Calculated properties

cubic Mn4CoGa3 intermetallic (space group Im-3m, no. 229) | r²SCAN | density 7.33 g/cm³ | energy above competing phases 31 meV/atom | cohesive energy 3.49 eV/atom | states at Fermi level 0.23 per eV per atom
monoclinic molybdenum aluminum boride (Mo3Al4B2) (space group C2, no. 5) | r²SCAN | density 5.70 g/cm³ | energy above competing phases 197 meV/atom | cohesive energy 5.10 eV/atom | states at Fermi level 0.41 per eV per atom
monoclinic copper hafnium tantalum telluride (CuHfTaTe5) (space group P21/m, no. 11) | r2SCAN+rVV10 | density 7.87 g/cm³ | energy above competing phases 28 meV/atom | cohesive energy 4.51 eV/atom | states at Fermi level 0.16 per eV per atom
CaSc2Si2 (space group P2/c) | r²SCAN | density 2.82 g/cm³ | energy above competing phases 49 meV/atom | cohesive energy 4.59 eV/atom | states at Fermi level 0.58 per eV per atom
monoclinic BNO4 (space group P21, no. 4) | r2SCAN+rVV10 | density 2.11 g/cm³ | energy above competing phases 55 meV/atom | cohesive energy 4.89 eV/atom
PbTiO2 (space group Cmcm) | r2SCAN+U+rVV10 | density 7.25 g/cm³ | energy above competing phases 62 meV/atom | states at Fermi level 0.19 per eV per atom
hexagonal Nb4P3N (space group P63/mmc, no. 194), spin-restricted | r2SCAN+rVV10 | density 6.78 g/cm³ | cohesive energy 6.42 eV/atom | states at Fermi level 0.278 per eV per atom
triclinic chromium silver germanide (CrAgGe2) (space group P1, no. 1) | r²SCAN | density 6.78 g/cm³ | energy above competing phases 147 meV/atom | cohesive energy 3.39 eV/atom | states at Fermi level 0.27 per eV per atom